Simulation summary

With r2SCAN, we obtain for an O atom (bonded to 1 Ga and 3 Zn; 2.66 Å from the defect) at an O vacancy (charge 0; the missing O was bonded to 2 In and 1 Zn; nearest metals Zn at 1.7 Å, In at 1.8 Å, In at 2.2 Å, Zn at 2.7 Å and Zn at 3.1 Å) in InGaZnO4 (amorphous) (remark: not checked against measurements; a learned potential made the glass; with the core hole its sign may differ) an initial-state contribution to the O 1s binding energy shift from the average over O atoms in the defect-free film of -0.11 eV and an initial-state O 1s core-level shift (CLS) from the same atom's binding energy in the pristine structure of 0.15 eV.
Calculations on an O atom (bonded to 2 In and 1 Zn; 3.07 Å from the defect) at an O vacancy holding one H (charge -1; as H on metal; the missing O was bonded to 4 In; nearest metals Ga at 1.7 Å, In at 1.7 Å, In at 1.8 Å, In at 3.2 Å and Zn at 3.6 Å) in In-Ga-Zn oxide (amorphous, 4:1:1 metal atomic ratio) with r2SCAN (remark: not checked against measurements; a learned potential made the glass; it may ionize in a larger cell; metals trap two of the electrons, and in HSE06 such forms are almost never as stable as charge +1; without the cell's charged background, about 0.2 eV higher per unit of positive charge; with the core hole its sign may differ) yield an initial-state contribution to the O 1s binding energy shift from the average over O atoms in the defect-free film of -0.51 eV and an initial-state O 1s core-level shift (CLS) from the same atom's binding energy in the pristine structure of -0.15 eV.
Calculations on an O atom (bonded to 3 In; to 4 In without the defect; 2.59 Å from the defect) at interstitial H (charge -1; as a hydroxyl; nearest metals In at 2.7 Å, In at 2.9 Å, In at 2.9 Å, In at 3.0 Å and In at 3.2 Å) in In2O3 (amorphous) with r2SCAN (remark: not checked against measurements; a learned potential made the glass; the structure isn't a minimum in HSE06; it may ionize in a larger cell; metals trap two of the electrons, and in HSE06 such forms are almost never as stable as charge +1; includes a lasting rearrangement of the glass; without the cell's charged background, about 0.2 eV higher per unit of positive charge; with the core hole its sign may differ) yield an initial-state contribution to the O 1s binding energy shift from the average over O atoms in the defect-free film of -0.36 eV and an initial-state O 1s core-level shift (CLS) from the same atom's binding energy in the pristine structure of -0.32 eV.
Calculations on an O atom (bonded to 3 In; 2.57 Å from the defect) at interstitial H (charge -1; as a hydroxyl; nearest metals In at 2.3 Å, In at 2.5 Å, Zn at 2.5 Å, In at 2.6 Å and In at 2.8 Å) in In-Ga-Zn oxide (amorphous, 4:2:3 metal atomic ratio) with r2SCAN (remark: not checked against measurements; a learned potential made the glass; metals trap two of the electrons, and in HSE06 such forms are almost never as stable as charge +1; without the cell's charged background, about 0.2 eV higher per unit of positive charge; with the core hole its sign may differ) yield an initial-state contribution to the O 1s binding energy shift from the average over O atoms in the defect-free film of -0.20 eV and an initial-state O 1s core-level shift (CLS) from the same atom's binding energy in the pristine structure of -0.04 eV.